Calculated properties

Calculations on H_i in a-In-Ga-Mg-O (In:Ga:Mg = 1:1:1) (N = 154 atoms, sample 2) with HSE06 (relaxed in HSE06) + transition-state theory with r2SCAN prefactors (remark: a learned potential made the glass; the activation energy is too high, to judge by measurements on In-Ga-Zn oxides) yield an activation energy of the defect's diffusivity (charge +1, 100 to 400 °C) of 0.91 eV and a log10 of the diffusivity's Arrhenius prefactor in cm²/s (charge +1, 100 to 400 °C) of -2.8.
Calculations on hydrogen interstitial defect in a-In-Sn-O, In/Sn = 5/1 (N = 155 atoms, sample 5) with r2SCAN + transition-state theory (remark: a learned potential made the glass; the activation energy is too high, to judge by measurements on In-Ga-Zn oxides) yield an activation energy of the defect's diffusivity (charge +1, 100 to 400 °C) of 1.29 eV and a log10 of the diffusivity's Arrhenius prefactor in cm²/s (charge +1, 100 to 400 °C) of -2.3.